Calculated properties

We ran DD-PBE0 on HSE06 geometries on Rh substituting for Zr (Rh(Zr)) in m-zirconia (charge -2, spin 1/2, about C1 symmetry, nucleus: Zr with 7 O at 1.98 to 2.27 Å, 3.26 Å from the atom with the most spin) (remark: not checked against measurements; this charge is never the stable one) and found that its ⁹¹Zr quadrupole coupling constant C_Q is -35.4 MHz.
When Y substituting for Hf (Y(Hf)) in ordered Hf0.5Zr0.5O2 (space group Pc) (polar orthorhombic phase, Hf and Zr in alternate (001) planes, charge 0, spin 1/2, about C1 symmetry, nucleus: Zr with 7 O at 2.03 to 2.29 Å, 2.29 Å from the atom with the most spin) is calculated with DD-PBE0 on HSE06 geometries (remark: a lower, rearranged state exists; the defect's images may have set the spin's place), the ⁹¹Zr quadrupole coupling constant C_Q is -36.8 MHz and the Voronoi atomic spin population ρ is -0.005 electrons.